Y$_{2}$SSe$_{2}$ in C2/m, No. 12 | PBEsol | V/N 26.6 A^3/atom